DFT results

With r2SCAN, we obtain for Rb₂CdSnO₄ (space group No. 82) a max. thickness-shear k² of 44.4 %.
Calculations on aluminum arsenide (AlAs) with PBEsol yield a max. thickness-shear k² of 0.1 %, a largest thin-film transverse piezoelectric coefficient e31,f of 0.05 C/m² and a maximum piezoelectric energy-harvesting FOM (e31,f)²/(ε_0ε_r) of 0.0 GPa.